Calculated properties

C5H5N3O (P-1) (at 2 GPa) was studied in DFT-LDA, where its calculated electronic band gap equals 1.82 eV.

Within r2SCAN meta-GGA, W5MoN6 (P3m1) (-1% biaxial strain in the (0001) plane) is found to have a (0001) out-of-plane strain of 0.691 %.

Within DFT (PBEsol), Na6CdSn2 (C2/m) (-1% biaxial strain in the (100) plane) is found to have an electronic density of states near the Fermi level (within about 0.2 eV) of 0.157 states/eV per atom, an energy difference ΔE with respect to the unstrained lattice of 0.971 meV per atom and a mean biaxial stress (tension positive) of -0.387 GPa.

Within DFT (PBEsol), Zn2GaPN4 (I-4) is found to have a lowest Γ-point phonon frequency excluding acoustic modes (imaginary reported as negative) of 170.2 cm⁻¹, an orientationally averaged electronic relative permittivity εr,∞ of 5.505, a static refractive index n(0) averaged over directions of 2.346 and a signed birefringence (nε − nω) of -0.013.

FrRb2VTe4 (I-42m) was studied in PET-MAD-S 1.6 (machine-learned potential), where its atomic volume equals 44.9 Å³/atom.

CaP2S4 (I4/m) was studied in PET-MAD-S 1.6 (machine-learned potential), where its lowest Γ-point phonon frequency excluding acoustic modes (imaginary reported as negative) equals -252.1 cm⁻¹.

Within MACE-MPA-0 (machine-learned potential), Cd5MgS3Te3 (Cm) is found to have an isotropic shear modulus μ (Hill approximation) of 13.98 GPa, a Young's modulus (Voigt–Reuss–Hill average) of 37.55 GPa, a Poisson's ratio (Hill) of 0.343, a polycrystalline P-wave velocity of 3.493 km/s, a S-wave velocity of the polycrystalline material of 1.707 km/s and an elastic Debye temperature θD of 182.2 K.

Within WC, Sr2MgS3 (P-3m1) is found to have an elastic Debye temperature θD of 364.7 K.